Simulation summary

DFT-HSE06 predicts that a 2D form of TiSn₂Se₆ (uniaxial strain εxx = +1.5%, x ∥ shortest lattice vector) has a theoretical bandgap energy of 0.70 eV.
HSE06@PBE gives a 2D form of LaLuGeI₂ (biaxial strain ε∥ = -1.2%) a theoretical bandgap energy of 0.51 eV.